* rhombohedral CuCmO2 (R-3m): r²SCAN ab-plane effective electron mass 0.81 mₑ, m_e*[001] 0.68 mₑ
* monoclinic K2IrBr4F2 (C2/m): r2SCAN+rVV10 electron m* at 6° relative to the c axis 11 mₑ, effective electron mass at 6° to the a* axis 35 mₑ
* CsTaI6 (C2/c): r2SCAN+rVV10 electron effective mass along [010] 1.5 mₑ, electron m* at 10° relative to the c axis 1.8 mₑ, effective electron mass at 10° to the a* axis 2.5 mₑ
* Tl3Tm3PaS8 (R-3m): r2SCAN+rVV10 ab-plane effective electron mass 1.9 mₑ, m_e*[001] 1.4 mₑ
* orthorhombic RbKTeO4 (Ama2): r²SCAN m_e*[001] 0.62 mₑ, electron effective mass along [010] 0.67 mₑ, m_e* along a 0.69 mₑ
* monoclinic TiSn(PO4)2 (P21/m): r2SCAN+rVV10 electron effective mass along [010] 6.1 mₑ, electron effective mass m_e* at 4° from a 7.4 mₑ, electron effective mass in a direction tilted 4 degrees from the perpendicular to the ab plane 35 mₑ
* monoclinic C14H14Cl2Sn (C2/c): r2SCAN+rVV10 electron effective mass in a direction tilted 14 degrees from the perpendicular to the ab plane 2.0 mₑ, electron effective mass along [010] 3.4 mₑ, electron effective mass m_e* at 14° from a 6.1 mₑ
* monoclinic Zn3(AsO4)2 (C2/c): r²SCAN electron effective mass along [010] 0.35 mₑ, electron effective mass m_e* at 11° from a 0.36 mₑ, electron effective mass in a direction tilted 11 degrees from the perpendicular to the ab plane 0.40 mₑ
* Cs3Ce3ThTe8 (R-3m): r2SCAN+rVV10 ab-plane effective electron mass 40 mₑ
* triclinic C10H14N3NaO5S (P-1): r2SCAN+rVV10 electron effective mass along a direction 21° from [110] 4.5 mₑ, electron effective mass at 20° from the b axis 16 mₑ, electron effective mass in a direction tilted 9 degrees from the perpendicular to the ab plane 35 mₑ
* monoclinic Rb2Ra2O3 (C2/m): r2SCAN+rVV10 electron effective mass along a direction 23° from [101] 0.35 mₑ, electron effective mass along [010] 0.48 mₑ, electron effective mass along a direction 13° from [10−1] 0.49 mₑ
* Ca2CuO2I (R-3m): r²SCAN ab-plane effective electron mass 0.90 mₑ, m_e*[001] 2.6 mₑ